When the C54 TiSi2 (131) twin boundary with interstitial carbon (solute coverage 2.74 nm⁻², axes a < b < c) is calculated with r2SCAN meta-GGA, the shortest C-Si distance is 1.85 Å, the shortest C-Ti distance is 2.06 Å, the Bader charge of the C solute is -2.73 e and the expansion normal to the boundary, relative to the clean one is 0.24 Å.